Calculated properties

| formula | space group | case | functional | theoretical smallest direct gap [eV] |
|---|---|---|---|---|
| AgNO3 | R3m | on the lattice of KNO3 | GW (G₀W₀@PBE) | 4.502 |